| Crystal | Space group | Case | experiment | Method | Remark | Result |
|---|---|---|---|---|---|---|
| TaP | P-6m2, hexagonal | - | - | DFT (PBE) | - | atomic volume 15.8 Å³/atom |
| YScTa2O8 | P2, monoclinic | +0.8% uniaxial strain along [010] | - | DFT (PBE) | doubtful | orientationally averaged effective hole mass (harmonic average) 2.646 mₑ |
| Sn3ZnO4 | Pmm2, orthorhombic | +2% biaxial strain in the (001) plane | - | PBE+D3(BJ) | - | cell parameter a 3.888 Å; unit-cell edge length b 7.922 Å; unit-cell edge length c 4.628 Å; D_calc 5.655 g/cm³; avg. NN distance rNN 2.136 Å; distance from oxygen to the closest atom in its first coordination shell 2.017 Å |
| KCuMnN2 | P-4m2, tetragonal | - | - | SevenNet-0 (machine-learned potential) | - | formation energy per atom -0.08 eV per atom |
| GaB3As4 | P3m1, trigonal | - | - | MACE-MPA-0 (machine-learned potential) | - | atomic volume 15.9 Å³/atom |
| α-quartz SiO2 | P3221, trigonal | +2.4% biaxial strain in the (0001) plane, other dimensions held | - | DFT (PBEsol) | - | avg. NN distance rNN 1.622 Å; distance from silicon to the closest atom in its first coordination shell 1.622 Å; largest Si–ligand distance in the first coordination shell 1.624 Å |
| PtNi3Si4 | Pm | - | - | DFT (PBEsol) | - | density of states within about 0.2 eV of the Fermi energy 0.266 states/eV per atom |
| ordered Hf0.5Zr0.5N | C2/m, monoclinic | +0.8% biaxial strain in the (010) plane | - | MACE-MPA-0 (machine-learned potential) | - | atomic volume 12.1 Å³/atom |
| BaPbAl4Te8 | P422, tetragonal | - | - | DFT (PBE) | - | atomic volume 34.7 Å³/atom |
| L10 PtZn | - | - | - | CHGNet 0.3.0 (machine-learned potential) | doubtful: it relaxed to a cell whose proportions differ from the given one's by over 8%; without LO-TO splitting | highest-frequency Γ mode without LO–TO splitting 126 1/cm |
| proustite (Ag3AsS3) | - | - | a = 10.816, c = 8.695 Å (proustite), density = 5.55 g/cm³ (proustite, given as specific gravity) | DFT (PBEsol) | - | cell parameter a 10.63 Å; unit-cell edge length c 8.777 Å; D_calc 5.737 g/cm³; avg. NN distance rNN 2.349 Å |
| FePdB2 | Amm2, orthorhombic | -1.2% biaxial strain in the (001) plane | - | PET-OMat-S (machine-learned potential) | - | energy difference ΔE with respect to the unstrained lattice 2.115 meV atom⁻¹; direction-averaged in-plane stress σip (positive for tension) -2.953 GPa |